At the r²SCAN+rVV10 level, LiAuI4 (P2_1/c) shows an E_above_hull of 0.0 meV per atom, a cohesive energy of 2.38 eV/atom, a density of 5.93 g/cc and a ΔEf with SOC of -0.494 eV/atom.

According to r2SCAN meta-GGA, La2NiRu3 (R-3m) has a mean atomic volume of 18.2 A^3/atom.

According to r²SCAN+rVV10, K2IrBr6 (Fm-3m) has a stiffness coefficient c11 of 24.3 GPa, a stiffness coefficient c12 of 19.5 GPa and a stiffness coefficient c44 of 13.3 GPa.

According to r2SCAN meta-GGA, CaRh2Zn3 (P6/mmm) has a G of 45.0 GPa, an elastic modulus (E) of 119 GPa, a ν of 0.32, a density of 7.26 g/cc, an inverse volume compressibility of 103 GPa and an AU of 0.59.

At the HSE06 hybrid DFT level, ABW-type cesium zinc phosphate (P2_1/c) shows a calculated lowest direct bandgap of 5.98 eV and a calculated band gap with SOC of 5.98 eV.

According to r2SCAN meta-GGA, Hf3Fe2Co (P4/mmm) has a density of states at the Fermi level with spin-orbit coupling of 0.44 per eV per atom and a cohesive energy including spin-orbit coupling of 5.55 eV/atom.

According to r²SCAN+rVV10, Mg(SH)Cl (P63mc) has a ΔHf of -1.29 eV/atom.

At the r2SCAN meta-GGA level, BaMg2CoGa (P4/mmm) shows a largest local spin moment inside an integration sphere of 1.18 Bohr magnetons.

According to r2SCAN meta-GGA, LaMg5Ag2 (Immm) has a La 5d orbital occupancy per atom of 2.6, a centre of gravity of the occupied La 5d states with respect to the Fermi energy of -1.32 eV, a La 4f orbital occupancy per atom of 0.1, a centre of gravity of the occupied La 4f states with respect to the Fermi energy of -1.08 eV, an Ag 4d orbital occupancy per atom of 9.8 and a centre of gravity of the occupied Ag 4d states with respect to the Fermi energy of -5.38 eV.

According to r2SCAN meta-GGA, Li2Hg(HF2)F4 (C2/m) has a minimum H–F interatomic distance of 1.13 Å, a minimum Li–F interatomic distance of 1.99 Å and a minimum Hg–F interatomic distance of 2.06 Å.

According to r2SCAN meta-GGA, Nb14WFe (P4/mmm) has a Nb 4d orbital occupancy per atom of 4.3, a centre of gravity of the occupied Nb 4d states with respect to the Fermi energy of -1.75 eV, a W 5d orbital occupancy per atom of 4.9, a centre of gravity of the occupied W 5d states with respect to the Fermi energy of -1.98 eV, a Fe 3d orbital occupancy per atom of 6.7 and a centre of gravity of the occupied Fe 3d states with respect to the Fermi energy of -2.18 eV.

At the r2SCAN meta-GGA level, Nb2W (I4/mmm) shows a lightness in the CIE L*a*b* color space of 80, an a* coordinate in CIELAB color space of 1, a color parameter b* of 1 and a CIELAB chroma C* of 2.